Simulation summary

formula  symmetry  method  remark  mixing energy relative to LaYTl2S4 and LaYTl2Te4 in the P2/m structure [meV atom⁻¹]
monoclinic LaYTl2Te3S  Pm  vdW-DF-cx  doubtful: it includes the strain energy of another functional's geometry  26.01
monoclinic LaYTl2Te2S2  P2/m  vdW-DF-cx  doubtful: it includes the strain energy of another functional's geometry  84.37